{"formula": "crystalline Pt on Al2O3, interfacial oxygen 4.5 nm⁻²", "xc": "r²SCAN", "remark": "a learned potential made the glass", "separated-electrode WF [eV]": 6.374, "W_sep (unrelaxed) [J/m²]": 1.501}
{"formula": "Ca3Ni on ZrO2", "xc": "r²SCAN", "remark": "a learned potential made the glass", "separated-electrode WF [eV]": 2.858}
{"formula": "TaTi on amorphous Al2O3", "xc": "r²SCAN", "remark": "a learned potential made the glass", "separated-electrode WF [eV]": 3.558, "W_sep (unrelaxed) [J/m²]": 3.443}
{"formula": "Mo3Au on ZrO2", "xc": "r²SCAN", "remark": "a learned potential made the glass", "separated-electrode WF [eV]": 4.271, "W_sep (unrelaxed) [J/m²]": 1.839}
{"formula": "La3Pt on Al2O3", "xc": "r²SCAN", "remark": "a learned potential made the glass", "separated-electrode WF [eV]": 2.662}
{"formula": "crystalline W3VC4 on amorphous ZrO2 with 2 O/nm² between them", "xc": "r²SCAN", "remark": "a learned potential made the glass", "separated-electrode WF [eV]": 5.318, "W_sep (unrelaxed) [J/m²]": 2.923}
{"formula": "crystalline TiZr on Al2O3, interfacial oxygen 2 nm⁻²", "xc": "r²SCAN", "remark": "a learned potential made the glass", "separated-electrode WF [eV]": 3.673, "W_sep (unrelaxed) [J/m²]": 3.784}
{"formula": "crystalline W on HfSiO4, interfacial oxygen 4.5 nm⁻²", "xc": "r²SCAN", "remark": "a learned potential made the glass", "separated-electrode WF [eV]": 5.061, "W_sep (unrelaxed) [J/m²]": 1.439}
{"formula": "Bi3Zr on amorphous HfO2", "xc": "r²SCAN", "remark": "a learned potential made the glass", "separated-electrode WF [eV]": 3.828, "W_sep (unrelaxed) [J/m²]": 0.924}
{"formula": "crystalline Mo3Au on HfSiO4, interfacial oxygen 2 nm⁻²", "xc": "r²SCAN", "remark": "a learned potential made the glass", "separated-electrode WF [eV]": 4.861, "W_sep (unrelaxed) [J/m²]": 1.353}
{"formula": "Zn3Fe on HfO2", "xc": "r²SCAN", "remark": "a learned potential made the glass", "separated-electrode WF [eV]": 4.091, "W_sep (unrelaxed) [J/m²]": 0.987}
{"formula": "largely disordered PdZr on HfO2", "xc": "r²SCAN", "remark": "a learned potential made the glass", "separated-electrode WF [eV]": 3.592, "W_sep (unrelaxed) [J/m²]": 3.740}
{"formula": "largely disordered Tl3Sr on Al2O3, interfacial oxygen 2 nm⁻²", "xc": "r²SCAN", "remark": "a learned potential made the glass", "separated-electrode WF [eV]": 3.378, "W_sep (unrelaxed) [J/m²]": 2.189}
{"formula": "crystalline Ti3TaC4 on HfO2, interfacial oxygen 7 nm⁻²", "xc": "r²SCAN", "remark": "a learned potential made the glass", "separated-electrode WF [eV]": 5.267}
{"formula": "crystalline RhW on Al2O3, interfacial oxygen 2 nm⁻²", "xc": "r²SCAN", "remark": "a learned potential made the glass", "separated-electrode WF [eV]": 5.191, "W_sep (unrelaxed) [J/m²]": 2.177}
{"formula": "largely disordered Ru3Pb on Al2O3, interfacial oxygen 4.5 nm⁻²", "xc": "r²SCAN", "remark": "a learned potential made the glass", "separated-electrode WF [eV]": 4.717}